Simulation summary

face-centered cubic Rh(100) with randomly deposited, annealed F at an areal density of 7.8 atoms/nm², ensemble average over 2 supercells, each 116 Å² in surface area
functional: PBEsol + Boltzmann transport
remark: the same calculation in r2SCAN missed its lab check
diffuseness 1 - p of electron scattering (share of drift momentum lost, 0 if specular): 0.848
added resistivity times thickness per surface of a thick film: 5.68 μΩ cm nm

CSL Σ3 asymmetric tilt grain boundary (55$\bar{1}$)/(117), common axis [1$\bar{1}$0], in fcc silver
functional: DFT-PBEsol
remark: not checked against measurements; a lower structure may exist
work of separation: 1.98 J/m²

reaction IrCl(PF3)2(g) + e⁻ → IrCl(PF3)⁻(g) + PF3⁺(g) + e⁻
functional: r²SCAN-D4//ωB97X-D3(BJ)
remark: not checked against measurements; includes a large, rough spin-orbit shift
thermochemical threshold energy at 0 K: 10.54 eV

SiH$_4$ adsorption on clean P6_3mc ZnO(10$\bar{1}$0), molecular adsorption, coverage 0.75 nm⁻²
functional: r²SCAN+rVV10
remark: at best metastable, as a reacted form is lower in r2SCAN+rVV10
net Bader charge on the adsorbate: 0.05 e
vacuum level shift on adsorption: -0.23 eV

adsorbate-free amorphous HfO$_2$, etch step PF3(g) → F (on 1 Hf) + PF2 (on 1 O) (PF3 breaking its P-F bond), surface unit cell of 1.19 nm²
functional: rev-vdW-DF2//r²SCAN+rVV10
remark: not checked against measurements; one patch of a glass that a learned potential made
adsorption energy before reaction (negative if bound): -0.69 eV
reaction energy (from the separated reactants to the product): -1.85 eV

TaN(001)/m-HfO$_2$(001)/TaN(001) MIM structure, O atom (bonded to 2 Hf at 1.98 to 2.19 Å and 1 Ta at 2.09 Å; 3.0 Å from the defect's centre; 2.0 Å into the monoclinic HfO2(001) from the electrode's outer plane) at O on N's site (in the electrode's outer plane) in a stack
functional: r²SCAN ΔSCF
remark: atoms' shifts narrowly missed their lab check; one small model of the interface; the stack has a lower, rebuilt form
core-level O 1s binding-energy shift (relative to the same atom without the defect): 0.12 eV

gas-phase dissociative electron attachment e⁻ + HfCpMe2 → HfMe2 + Cp⁻
functional: ωB97M-V//ωB97X-D3(BJ)
remark: not checked against measurements; the spin-orbit correction may lower a closed shell slightly too much
thermochemical threshold energy at 0 K: 2.65 eV

Si2CN4 (space group Aea2), B on Si's site
functional: DFT (r2SCAN)
Bader charge of the B atom (defect charge -1): 2.32 e

YAG (Al$_5$O$_{12}$Y$_3$), tungsten-for-yttrium substitution (W$_{Y}$)
functional: hybrid DFT (HSE06)
highest stable charge: 3 e

gas-phase ion-pair dissociation e⁻ + LuI$_3$ → LuI$_2$⁺ + I⁻ + e⁻
functional: B2GP-PLYP-D3(BJ)//ωB97X-D3(BJ)
remark: not checked against measurements
thermochemical threshold energy at 0 K: 7.68 eV

aqueous conversion of [Co(C2H3N3)(OH)(H2O)4]²⁺ (octahedral, singlet, ligand bound by 1 ring N, protonated at ring N) to [Co(C2H3N3)(OH)(H2O)4]²⁺ (octahedral, quintet, ligand bound by 1 ring N, protonated at ring N), ligand, in any protonation state: 1,2,4-triazole
functional: LC-ωPBE-D3(BJ)/SMD//B3LYP-D4 with no outer waters
remark: not checked against measurements
standard Gibbs energy change at 25 °C: 25.2 kJ/mol

amorphous indium-zinc oxide (1:5 In:Zn), O atom (bonded to 4 Zn; 2.54 Å from the defect) at interstitial H (charge -1; as H on metal; nearest metals Zn at 1.6 Å, Zn at 1.9 Å, Zn at 2.4 Å, Zn at 2.4 Å and Zn at 2.9 Å)
functional: DFT (r2SCAN)
remark: not checked against measurements; a learned potential made the glass; usually not the lowest form at this charge; without the cell's charged background, about 0.2 eV higher per unit of positive charge; with the core hole its sign may differ
initial-state O 1s binding-energy shift (relative to its element's mean in the defect-free film): 0.23 eV
initial-state O 1s binding-energy shift (relative to the same atom without the defect): -0.03 eV

atomic H adsorbed on Ru(0001) precovered with 2.9 tmm per nm², 1.02 nm² cell, tmm: trimethylenemethane
functional: rev-vdW-DF2
net Bader charge on the adsorbate: -0.25 e
work function change on adsorption: 0.04 eV
highest harmonic wavenumber of the adsorbate: 1153 cm-1

free pair of neutral tellurium and lead atoms, lowest-energy state found, separate α and β spatial orbitals
functional: scalar-relativistic r²SCAN
expectation value of S² (0.4 Å apart): 6.01
expectation value of S² (0.45 Å apart): 2.01
expectation value of S² (0.5 Å apart): 0.00
expectation value of S² (0.6 Å apart): 6.01
expectation value of S² (0.7 Å apart): 2.00
expectation value of S² (0.8 Å apart): 6.01

gaseous BCl, name: boron monochloride
functional: ωB97M-V//ωB97X-D3(BJ)
vertical ionization energy: 10.15 eV
adiabatic ionization energy: 9.94 eV

gaseous Mo(EtCp)(CO)2, name: dicarbonyl(ethylcyclopentadienyl)molybdenum
functional: B2GP-PLYP-D3(BJ)//ωB97X-D3(BJ)
vertical ionization energy: 7.09 eV

amorphous WO$_3$ slab with a surface OH density of 4.1 per nm², modeling the native oxide on tungsten, reaction Ru(tmm)(CO)3 → Ru(tmm)(CO)2* + CO (Ru(tmm)(CO)3 = tricarbonyl(trimethylenemethane)ruthenium) at a full inhibitor layer of acetic acid (bound by AcOH + OH* → C2H3O2* + H2O; 3.4 per nm²), less one molecule per cell,, 1.46 nm² surface unit cell
functional: r²SCAN+rVV10
remark: not checked against measurements; from a constrained structure, not a true saddle; one patch of a glass that a learned potential made
transition-state energy (relative to the separated reactants): 1.02 eV
activation barrier (from the adsorbed state): 1.80 eV
shift of the transition-state energy by the inhibitor (inhibited less uninhibited surface, each at its best site): 0.08 eV

gas-phase DEA reaction TiCl(NH$_2$)$_2$ + e⁻ → Ti(NH$_2$)$_2$⁻ + Cl
functional: ωB97M-V//ωB97X-D3(BJ)
remark: not checked against measurements
thermochemical threshold energy at 0 K: 4.61 eV

(001) surface of CuCl$_2$, ligand transfer Cl* + H(Me2amd) → Me2amd* + HCl (Me2amd = N,N'-dimethylacetamidinate), which hands Me2amd to a top Cu atom (originally bonded to 4 Cl), surface unit cell of 1.67 nm²
functional: RPBE//r²SCAN+rVV10
remark: r2SCAN+rVV10 missed its lab check on barriers; a higher saddle may lie on the way; a lower magnetic state may exist; a lower path may exist; a surface atom is also pulled from its site; its electronic state is in doubt; the saddle may be that of another motion
activation barrier (from the adsorbed state): 1.44 eV
transition-state energy (relative to the separated reactants): 1.45 eV
reverse barrier (from the adsorbed products): 0.08 eV

free-standing 2H-MoS$_2$ monolayer with an adsorbed Cu atom
functional: r²SCAN+rVV10
remark: depends on the cell's size; the carrier is lower when delocalised; such values missed their lab check
transition level above valence band (0/-1): 2.19 eV
transition level below conduction band (0/-1): -0.42 eV
transition level relative to the vacuum level (0/-1): -3.97 eV

gas-phase reaction VBr → V + Br
functional: a collision-limit estimate on CCSD(T)//PBE0-D3(BJ)
remark: not checked against measurements; a ground state's spin is unsure; a large T1 diagnostic
log10 of an upper bound on the high-pressure rate constant in s⁻¹ (200 °C): -23.5
log10 of an upper bound on the high-pressure rate constant in s⁻¹ (300 °C): -16.8
log10 of an upper bound on the high-pressure rate constant in s⁻¹ (400 °C): -12.2

diffusion of the interstitial N along the Σ3 (111)[1-10] symmetric tilt grain boundary in CsCl-type RuAl
functional: DFT (r2SCAN)
remark: not checked against measurements
migration barrier (along [1-10]): 1.18 eV
migration barrier (along [11-2]): 1.18 eV
migration barrier in the easiest direction minus the bulk's: -0.79 eV
migration barrier in the easiest direction minus the bulk's, plus the segregation energy: -0.54 eV

AlN(10$\bar{1}$0) with one NH$_2$ adsorbed at each top-layer Al site and one H at each top-layer N site, C atom (in C9H24HfN3; bonded to 2 H, N and C; one of 3 alike) of the adsorbed product of the step N-H* + Hf(NEtMe)4 → N-Hf(NEtMe)3* + HNEtMe, θ = 1.08 nm⁻²
functional: HSE06 ΔSCF on r²SCAN+rVV10 geometries
remark: its lab check passed, but had no case like this; the product may have lower forms
core-level C 1s binding energy (from the vacuum level of the adsorbate-free surface, calibrated to one measured line): 289.27 eV

amorphous InGaZnO$_4$ quenched at 270 K/ps, O atom (bonded to 2 Ga and 1 Zn; 3.37 Å from the defect) at an O vacancy (charge +2; the missing O was bonded to 1 In and 2 Zn; nearest metals Zn at 2.6 Å, Zn at 2.7 Å, In at 3.1 Å, Zn at 3.5 Å and Ga at 3.6 Å)
functional: DFT (r2SCAN)
remark: such values missed their lab check; a learned potential made the glass; includes a lasting rearrangement of the glass; the sign means little, as η is near 1
quadrupole coupling C_Q of ¹⁷O: 3.48 MHz
field-gradient asymmetry η: 0.90

hydroxylated (101) surface of α-cristobalite SiO$_2$, 4.9 OH nm⁻², all single silanols, reaction O-SiMe3* + H → O-SiMe2* + CH4 (ligand's removal by a hydrogen atom; following O-H* + SiMe3(NMe2) → O-SiMe3* + HNMe2; the grafted Si is bonded to one O of the surface), surface cell area 1.63 nm²
functional: ωB97M-V//r²SCAN+rVV10
remark: not checked against measurements; a lower path may exist
activation barrier (from the adsorbed state): 1.24 eV
transition-state energy (relative to the separated reactants): 1.24 eV
reverse barrier (from the adsorbed products): 1.87 eV

hydroxylated monoclinic ZrO2(-111), with 4.5 bridging OH per nm², Cl atom (bonded to O and Zr of the surface; accepting an H bond from O) of reacted Cl2 (split into Cl (on Zr) and ClHO (with OH from the slab, on Zr)), coverage 0.75 per nm²
functional: PBEsol ΔSCF on r²SCAN+rVV10 geometries
remark: not checked against measurements; other products may be lower; less sure, as electrons probably drifted into a level that the hole pulls down
core-level Cl 2p3/2 binding-energy shift (relative to Cl bonded to Cl in gaseous Cl2): -2.42 eV

the reaction SiF2* → SiF* + F* on Si-terminated tetragonal WSi2(112)
functional: rev-vdW-DF2
remark: the surface itself rearranges
Si-F distance in the transition state (breaking bond): 1.72 Å
magnitude of the transition state's imaginary frequency (rigid slab): 23 cm-1
net Bader charge on the adsorbate in the transition state: -0.34 e
zero-point correction to the forward barrier: -0.02 eV

(10$\bar{1}$4) surface of NiCl$_2$, reaction Ni* + 2 Cl* + H2O(g) → Ni vacancy + NiCl(OH)(g) + HCl(g) at a top Ni atom (originally bonded to 5 Cl), surface unit cell of 1.44 nm²
functional: rev-vdW-DF2//r²SCAN+rVV10
remark: r2SCAN+rVV10 missed its lab check on which materials etch
overall reaction energy per atom removed: 3.46 eV

gas-phase dissociative electron attachment e⁻ + Ge(allyl)Me3 → Ge(allyl)Me2 + CH3⁻
functional: PBE0-D3(BJ)//ωB97X-D3(BJ)
remark: not checked against measurements
thermochemical threshold energy at 0 K: 3.38 eV

GaN(10$\bar{1}$0) with one NH$_2$ adsorbed at each top-layer Ga site and one H at each top-layer N site, N atom (in C6H6N; bonded to H and C, and to Ga of the surface; accepting an H bond from N, donating an H bond to N) of the adsorbed product of the step NH2* + aniline → NHPh* + NH3, θ = 1.01 nm⁻²
functional: HSE06 ΔSCF on r²SCAN+rVV10 geometries
remark: its lab check passed, but had no case like this; the product may have lower forms
core-level N 1s binding energy (from the vacuum level of the adsorbate-free surface, calibrated to one measured line): 402.05 eV
core-level N 1s binding-energy shift (relative to the substrate's own line): 0.86 eV

Si0.5Ge0.5(100)-(2×1), with one H on each dimer atom, removal of one surface atom as SiH(g), 1.23 nm² cell
functional: RPBE//r²SCAN+rVV10
remark: not checked against measurements; an upper bound; one random arrangement of the alloy
removal energy (at the easiest site found, with any ligands taken from the surface): 5.23 eV

free pair of neutral rubidium and antimony atoms, lowest-energy state found, separate α and β spatial orbitals
functional: scalar-relativistic r²SCAN
expectation value of S² (0.7 Å apart): 0.00
expectation value of S² (0.8 Å apart): 0.00
expectation value of S² (0.9 Å apart): 0.00
expectation value of S² (1 Å apart): 0.00
expectation value of S² (1.1 Å apart): 0.00
expectation value of S² (1.2 Å apart): 0.00